aluminum arsenide, aluminum-site carbon, uncharged, spin moment 1 μ<sub>B</sub> per defect, 1e20 defects per cm³ by HSE06 (partly with r2SCAN force constants) + T-matrix and Boltzmann transport (remark: the same calculation in r2SCAN missed its lab check; leaves out scattering by the defect's spin or reorientation; the change in the bonds probably reaches beyond the atoms calculated; from a small supercell, whose images affect the defect strongly) → defect contribution to the mean phonon scattering rate at 0.5 THz 0.013 ns⁻¹, defect contribution to the mean phonon scattering rate at 1 THz 0.23 ns⁻¹, defect contribution to the mean phonon scattering rate at 1.5 THz 1.4 ns⁻¹, defect contribution to the mean phonon scattering rate at 2 THz 5.9 ns⁻¹, defect contribution to the mean phonon scattering rate at 3 THz 38 ns⁻¹, defect contribution to the mean phonon scattering rate at 4 THz 35 ns⁻¹
zinc-blende GaAs [F-43m], Bi on As's site, neutral, 1e20 defects/cm³ by HSE06 (partly with r2SCAN force constants) + T-matrix and Boltzmann transport (remark: the same calculation in r2SCAN missed its lab check) → defect contribution to the mean phonon scattering rate at 0.5 THz 0.047 ns⁻¹, defect contribution to the mean phonon scattering rate at 1 THz 1.4 ns⁻¹, defect contribution to the mean phonon scattering rate at 1.5 THz 61 ns⁻¹, defect contribution to the mean phonon scattering rate at 2 THz 60 ns⁻¹, defect contribution to the mean phonon scattering rate at 3 THz 38 ns⁻¹, defect contribution to the mean phonon scattering rate at 4 THz 8.7 ns⁻¹
beta-silicon nitride [No. 176], nitrogen-site phosphorus, 6h N site, charge +1, 1 unpaired electron, no free-carrier scattering, 1e20 defects/cm³ by HSE06 (partly with r2SCAN force constants) + T-matrix and Boltzmann transport (remark: the same calculation in r2SCAN missed its lab check on dopants that give free carriers; the defect's scattering is probably a little low; leaves out scattering by the defect's spin or reorientation; this method makes the pure crystal's conductivity far too high) → defect contribution to the mean phonon scattering rate at 2 THz 3.6 ns⁻¹, defect contribution to the mean phonon scattering rate at 3 THz 330 ns⁻¹, defect contribution to the mean phonon scattering rate at 4 THz 180 ns⁻¹, defect contribution to the mean phonon scattering rate at 6 THz 94 ns⁻¹, defect contribution to the mean phonon scattering rate at 8 THz 120 ns⁻¹, defect contribution to the mean phonon scattering rate at 12 THz 130 ns⁻¹
zinc-blende InAs [F-43m], Si on In's site, charge +1, no free-carrier scattering, 1e20 defects/cm³ by r2SCAN + T-matrix and Boltzmann transport (remark: this method missed its lab check on dopants that give free carriers; the defect's scattering is probably a little low; the host's gap nearly or wholly closes in this functional) → defect contribution to the mean phonon scattering rate at 0.5 THz 0.065 ns⁻¹, defect contribution to the mean phonon scattering rate at 1 THz 1.9 ns⁻¹, defect contribution to the mean phonon scattering rate at 1.5 THz 21 ns⁻¹, defect contribution to the mean phonon scattering rate at 2 THz 64 ns⁻¹
beta-Ga2O3 [C2/m], Sn on Ga's site, octahedral Ga site, charge +1, no free-carrier scattering, 1e20 defects/cm³ by PBEsol (partly with r2SCAN force constants) + T-matrix and Boltzmann transport (remark: the same calculation in r2SCAN missed its lab check on dopants that give free carriers; the defect's scattering is probably a little low) → defect contribution to the mean phonon scattering rate at 1.5 THz 0.66 ns⁻¹, defect contribution to the mean phonon scattering rate at 2 THz 3.1 ns⁻¹, defect contribution to the mean phonon scattering rate at 3 THz 23 ns⁻¹, defect contribution to the mean phonon scattering rate at 4 THz 32 ns⁻¹, defect contribution to the mean phonon scattering rate at 6 THz 26 ns⁻¹
3C-silicon carbide, carbon-site bismuth, charge +1, defect conc. 1E20 cm-3, w/o free-carrier scattering by PBEsol (partly with r2SCAN force constants) + T-matrix and Boltzmann transport (remark: the same calculation in r2SCAN missed its lab check on dopants that give free carriers; the defect's scattering is probably a little low) → defect contribution to the mean phonon scattering rate at 2 THz 14 ns⁻¹, defect contribution to the mean phonon scattering rate at 3 THz 1100 ns⁻¹, defect contribution to the mean phonon scattering rate at 4 THz 75 ns⁻¹, defect contribution to the mean phonon scattering rate at 6 THz 53 ns⁻¹, defect contribution to the mean phonon scattering rate at 8 THz 140 ns⁻¹, defect contribution to the mean phonon scattering rate at 12 THz 130 ns⁻¹
wurtzite GaN [P63mc], interstitial Mg, charge +2, no free-carrier scattering, 1e20 defects/cm³ by HSE06 (partly with r2SCAN force constants) + T-matrix and Boltzmann transport (remark: the same calculation in r2SCAN missed its lab check on dopants that give free carriers; the defect's scattering is probably a little low) → defect contribution to the mean phonon scattering rate at 1 THz 0.045 ns⁻¹, defect contribution to the mean phonon scattering rate at 1.5 THz 0.26 ns⁻¹, defect contribution to the mean phonon scattering rate at 2 THz 0.96 ns⁻¹, defect contribution to the mean phonon scattering rate at 3 THz 9.1 ns⁻¹, defect contribution to the mean phonon scattering rate at 4 THz 110 ns⁻¹, defect contribution to the mean phonon scattering rate at 6 THz 110 ns⁻¹
germanium, interstitial iron, q = +1, S = 3/2, without phonon–carrier scattering, n<sub>def</sub> = 1×10²⁰ cm⁻³ by HSE06 (partly with r2SCAN force constants) + T-matrix and Boltzmann transport (remark: the same calculation in r2SCAN missed its lab check on dopants that give free carriers; leaves out scattering by the defect's spin or reorientation; rough, as its electronic state depends on the k-points; rough, as an atom is too loosely held to be harmonic) → defect contribution to the mean phonon scattering rate at 0.5 THz 0.055 ns⁻¹, defect contribution to the mean phonon scattering rate at 1 THz 3.5 ns⁻¹, defect contribution to the mean phonon scattering rate at 1.5 THz 85 ns⁻¹, defect contribution to the mean phonon scattering rate at 2 THz 39 ns⁻¹, defect contribution to the mean phonon scattering rate at 3 THz 41 ns⁻¹, defect contribution to the mean phonon scattering rate at 4 THz 45 ns⁻¹
cubic boron nitride, boron-site arsenic, charge +2, defect conc. 1E20 cm-3, w/o free-carrier scattering by HSE06 (partly with r2SCAN force constants) + T-matrix and Boltzmann transport (remark: the same calculation in r2SCAN missed its lab check on dopants that give free carriers; the defect's scattering is probably a little low; from a small supercell, whose images affect the defect strongly) → defect contribution to the mean phonon scattering rate at 3 THz 0.76 ns⁻¹, defect contribution to the mean phonon scattering rate at 4 THz 3.1 ns⁻¹, defect contribution to the mean phonon scattering rate at 6 THz 41 ns⁻¹, defect contribution to the mean phonon scattering rate at 8 THz 520 ns⁻¹, defect contribution to the mean phonon scattering rate at 12 THz 110 ns⁻¹, defect contribution to the mean phonon scattering rate at 16 THz 86 ns⁻¹
zinc-blende AlP [F-43m], interstitial Cu, charge +1, no free-carrier scattering, 1e20 defects/cm³ by r2SCAN + T-matrix and Boltzmann transport (remark: this method missed its lab check on dopants that give free carriers; the defect's scattering is probably a little low) → defect contribution to the mean phonon scattering rate at 1 THz 0.27 ns⁻¹, defect contribution to the mean phonon scattering rate at 1.5 THz 2.7 ns⁻¹, defect contribution to the mean phonon scattering rate at 2 THz 37 ns⁻¹, defect contribution to the mean phonon scattering rate at 3 THz 68 ns⁻¹, defect contribution to the mean phonon scattering rate at 4 THz 74 ns⁻¹, defect contribution to the mean phonon scattering rate at 6 THz 57 ns⁻¹
cubic boron arsenide, boron-site hafnium, 1E20 defects/cm3 of charge +1, Hf relaxes away from the ideal site, phonon scattering by carriers not included by HSE06 (partly with r2SCAN force constants) + T-matrix and Boltzmann transport (remark: the same calculation in r2SCAN missed its lab check on dopants that give free carriers; from a small supercell, whose images affect the defect strongly) → defect contribution to the mean phonon scattering rate at 1.5 THz 3.1 ns⁻¹, defect contribution to the mean phonon scattering rate at 2 THz 30 ns⁻¹, defect contribution to the mean phonon scattering rate at 3 THz 250 ns⁻¹, defect contribution to the mean phonon scattering rate at 4 THz 130 ns⁻¹, defect contribution to the mean phonon scattering rate at 6 THz 100 ns⁻¹, defect contribution to the mean phonon scattering rate at 8 THz 100 ns⁻¹
silicon, substitutional arsenic atom, charge +1, defect conc. 1E20 cm-3, w/o free-carrier scattering by PBEsol (partly with r2SCAN force constants) + T-matrix and Boltzmann transport (remark: the same calculation in r2SCAN missed its lab check on dopants that give free carriers) → defect contribution to the mean phonon scattering rate at 1 THz 0.10 ns⁻¹, defect contribution to the mean phonon scattering rate at 1.5 THz 0.63 ns⁻¹, defect contribution to the mean phonon scattering rate at 2 THz 2.9 ns⁻¹, defect contribution to the mean phonon scattering rate at 3 THz 72 ns⁻¹, defect contribution to the mean phonon scattering rate at 4 THz 57 ns⁻¹, defect contribution to the mean phonon scattering rate at 6 THz 34 ns⁻¹